{"compound": "La2Pd4GaAs3", "space_group": "P-4m2, No. 115", "method": "r²SCAN", "λ at the reflectance dip [nm]": 600, "reflectivity at the dip [%]": 41}
{"compound": "FeCoNiGa", "space_group": "F-43m, No. 216", "method": "r²SCAN", "λ at the reflectance dip [nm]": 550, "reflectivity at the dip [%]": 44}
{"compound": "Ti2NiRu", "space_group": "P4/mmm, No. 123", "method": "r²SCAN", "λ at the reflectance dip [nm]": 660, "reflectivity at the dip [%]": 46}
{"compound": "Ni2PdSe4", "space_group": "Fd-3m, No. 227", "method": "r²SCAN", "λ at the reflectance dip [nm]": 480, "reflectivity at the dip [%]": 48}
{"compound": "SrCaAgGa", "space_group": "Amm2, No. 38", "method": "r²SCAN", "λ at the reflectance dip [nm]": 410, "reflectivity at the dip [%]": 46}
{"compound": "Ca2YMgS4", "space_group": "P2/m, No. 10", "method": "r²SCAN", "λ at the reflectance dip [nm]": 620, "reflectivity at the dip [%]": 4}
{"compound": "LaZn2Ge2", "space_group": "I4/mmm, No. 139", "method": "r²SCAN", "λ at the reflectance dip [nm]": 400, "reflectivity at the dip [%]": 56}
{"compound": "ScHfAl", "space_group": "P63/mmc, No. 194", "method": "r²SCAN", "λ at the reflectance dip [nm]": 430, "reflectivity at the dip [%]": 42}
{"compound": "SmAsSe", "space_group": "P4/nmm, No. 129", "method": "r²SCAN", "λ at the reflectance dip [nm]": 480, "reflectivity at the dip [%]": 20}
{"compound": "Zr3NiRh2", "space_group": "Cmmm, No. 65", "method": "r²SCAN", "λ at the reflectance dip [nm]": 490, "reflectivity at the dip [%]": 38}
{"compound": "Sc3Ag2Au", "space_group": "P4/mmm, No. 123", "method": "r²SCAN", "λ at the reflectance dip [nm]": 530, "reflectivity at the dip [%]": 28}
{"compound": "LaBiS", "space_group": "I4/mmm", "method": "r2SCAN+rVV10", "λ at the reflectance dip [nm]": 480, "reflectivity at the dip [%]": 31}
{"compound": "TiCuZn2", "space_group": "P4/mmm", "method": "r²SCAN", "λ at the reflectance dip [nm]": 500, "reflectivity at the dip [%]": 45}
{"compound": "CaNi4P3", "space_group": "P4/mmm", "method": "r²SCAN", "λ at the reflectance dip [nm]": 610, "reflectivity at the dip [%]": 39}
{"compound": "SrNi2Sn2", "space_group": "C2/m, No. 12", "method": "r²SCAN", "λ at the reflectance dip [nm]": 410, "reflectivity at the dip [%]": 36}
{"compound": "MgTiIr2", "space_group": "P4/mmm", "method": "r²SCAN", "λ at the reflectance dip [nm]": 400, "reflectivity at the dip [%]": 48}
{"compound": "YZrGe", "space_group": "P4/nmm, No. 129", "method": "r²SCAN", "λ at the reflectance dip [nm]": 720, "reflectivity at the dip [%]": 41}
{"compound": "HfTi2InN", "space_group": "P4/mmm, No. 123", "method": "r²SCAN", "λ at the reflectance dip [nm]": 660, "reflectivity at the dip [%]": 42}
{"compound": "Ti3Co2Zn", "space_group": "P4/mmm, No. 123", "method": "r²SCAN", "λ at the reflectance dip [nm]": 550, "reflectivity at the dip [%]": 46}
{"compound": "Sr2Ir2O7", "space_group": "Fd-3m, No. 227", "method": "r²SCAN", "λ at the reflectance dip [nm]": 610, "reflectivity at the dip [%]": 4}
{"compound": "Th2Zn17-type Pr2Fe17", "space_group": "R-3m", "method": "r²SCAN", "λ at the reflectance dip [nm]": 460, "reflectivity at the dip [%]": 52}
{"compound": "Mg5Rh2Zn5", "space_group": "C2/m, No. 12", "method": "r²SCAN", "λ at the reflectance dip [nm]": 700, "reflectivity at the dip [%]": 56}
{"compound": "SrMgAg4In2", "space_group": "R-3m", "method": "r²SCAN", "λ at the reflectance dip [nm]": 540, "reflectivity at the dip [%]": 55}
{"compound": "BaPdCuSn2", "space_group": "P4/nmm, No. 129", "method": "r²SCAN", "λ at the reflectance dip [nm]": 440, "reflectivity at the dip [%]": 28}
{"compound": "Ag3SiS4", "space_group": "I-42m, No. 121", "method": "r²SCAN", "λ at the reflectance dip [nm]": 700, "reflectivity at the dip [%]": 5}
{"compound": "La3NiIr", "space_group": "C2/m", "method": "r²SCAN", "λ at the reflectance dip [nm]": 440, "reflectivity at the dip [%]": 45}
{"compound": "Zn3In4", "space_group": "P6/mmm", "method": "r²SCAN", "λ at the reflectance dip [nm]": 720, "reflectivity at the dip [%]": 84}
{"compound": "NbCuSi", "space_group": "P4/nmm", "method": "r²SCAN", "λ at the reflectance dip [nm]": 480, "reflectivity at the dip [%]": 47}
{"compound": "PdInTe", "space_group": "F-43m", "method": "r²SCAN", "λ at the reflectance dip [nm]": 400, "reflectivity at the dip [%]": 44}
{"compound": "Zr2InGa2", "space_group": "P4/mbm, No. 127", "method": "r²SCAN", "λ at the reflectance dip [nm]": 510, "reflectivity at the dip [%]": 48}
{"compound": "BaAu2SbAs", "space_group": "P21/m, No. 11", "method": "r2SCAN+rVV10", "λ at the reflectance dip [nm]": 690, "reflectivity at the dip [%]": 39}
{"compound": "Ta4Ru5Ge", "space_group": "P4/mmm, No. 123", "method": "r²SCAN", "λ at the reflectance dip [nm]": 630, "reflectivity at the dip [%]": 49}